1. Pca21 ZrO2(110) on Fm-3m Pd(111): r2SCAN+rVV10 (remark: this method missed its lab check) film's through-thickness static dielectric constant κ 24.4
2. SiO₂(001) (P4₁2₁2)/cubic TaN(100): r2SCAN+rVV10 (remark: this method missed its lab check) film's through-thickness static dielectric constant κ 3.87
3. ScAl₃N₄(010)/Ag(111): r2SCAN+rVV10 (remark: this method missed its lab check) film's through-thickness static dielectric constant κ 9.17
4. rhombohedral Ga₂O₃(0001)/MoSe₂ monolayer: r2SCAN+rVV10 (remark: this method missed its lab check) film's through-thickness static dielectric constant κ 17.8
5. LaOBr(001)/Rh(100): r2SCAN+rVV10 (remark: this method missed its lab check) film's through-thickness static dielectric constant κ 11.1
6. MgF₂(100)/WC(10-10): r2SCAN+rVV10 (remark: this method missed its lab check) film's through-thickness static dielectric constant κ 5.37
7. Zr₃GeO₈(001)/bcc W(100): r2SCAN+rVV10 (remark: this method missed its lab check) film's through-thickness static dielectric constant κ 15.7
8. Pnma CaZrO3(100) on P42/mnm RuO2(100): r2SCAN+rVV10 (remark: this method missed its lab check) film's through-thickness static dielectric constant κ 27.8
9. SiO₂(100) (P4₁2₁2)/Ru(10-11): r2SCAN+rVV10 (remark: this method missed its lab check) film's through-thickness static dielectric constant κ 4.11
10. Si₂CN₄(100)/Rh(111): r2SCAN+rVV10 (remark: this method missed its lab check) film's through-thickness static dielectric constant κ 5.12
11. YOF(0001)/Ta(100): r2SCAN+rVV10 (remark: this method missed its lab check) film's through-thickness static dielectric constant κ 11.3
12. Ca(OH)₂(0001)/Ir(111): r2SCAN+rVV10 (remark: this method missed its lab check) film's through-thickness static dielectric constant κ 4.31
13. MgO(100)/tetragonal MoO₂(001): r2SCAN+rVV10 (remark: this method missed its lab check) film's through-thickness static dielectric constant κ 9.81
14. monoclinic Al₂O₃(100)/Ru(10-10): r2SCAN+rVV10 (remark: this method missed its lab check) film's through-thickness static dielectric constant κ 8.11
15. cubic ZrO₂(111) (distorted by relaxation)/Ir(111): r2SCAN+rVV10 (remark: it rests on a soft mode; this method missed its lab check) film's through-thickness static dielectric constant κ 35.9
16. HfSiO₄(101)/Ir(100): r2SCAN+rVV10 (remark: this method missed its lab check) film's through-thickness static dielectric constant κ 11.5
17. trigonal Si₃N₄(10-10)/IrO₂(100), which rearranged: r2SCAN+rVV10 (remark: carriers leaked into the film; this method missed its lab check) film's through-thickness static dielectric constant κ 7.84
18. ferroelectric orthorhombic HfO₂(210)/Pt(111): r2SCAN+rVV10 (remark: this method missed its lab check) film's through-thickness static dielectric constant κ 19.6
19. YAlO₃(001)/Mo(110): r2SCAN+rVV10 (remark: this method missed its lab check) film's through-thickness static dielectric constant κ 17.3
20. tetragonal HfO₂(001)/Cu(100): r2SCAN+rVV10 (remark: this method missed its lab check) film's through-thickness static dielectric constant κ 16.1
21. LaOF(001)/MoN(10-10): r2SCAN+rVV10 (remark: this method missed its lab check) film's through-thickness static dielectric constant κ 10.7
22. cubic HfO₂(110) (distorted by relaxation)/RuAl(110): r2SCAN+rVV10 (remark: it rests on a soft mode; this method missed its lab check) film's through-thickness static dielectric constant κ 30.8
23. La₂Hf₂O₇(110)/Ir(110): r2SCAN+rVV10 (remark: this method missed its lab check) film's through-thickness static dielectric constant κ 25.0